Formula, Case, Theory, Remark, Result
reaction ScCp3* → Sc(cyclo[CCHCHCHCH])Cp2* + H* on Al/Sc-terminated Al3Sc(111) precovered with 15.3 Al per nm², slab area 2.03 × 10⁻¹⁴ cm² per cell, harmonic transition-state theory on RPBE//rev-vdW-DF2, "the barrier may be too high, as the path starts above the reactants' lowest state; the surface itself rearranges; a lower path, on which other bonds change too, may exist; the barrier may be too low, as DFT didn't follow the whole path; may be too fast, as any rise to the separated fragments isn't counted", log10 of the reactive sticking coefficient at 300 °C -15.6
gaseous CoCl(CO), name: carbonylchlorocobalt, binary-encounter-Bethe (BEB) theory on G0W0 levels//ωB97X-D3(BJ), not checked against measurements, "k_ion (Maxwellian electrons, kBT = 2 eV) 2.7e-16 m³/s; k_ion (Maxwellian electrons, kBT = 3 eV) 2.1e-15 m³/s; k_ion (Maxwellian electrons, kBT = 5 eV) 1.3e-14 m³/s; k_ion (Maxwellian electrons, kBT = 10 eV) 6.4e-14 m³/s"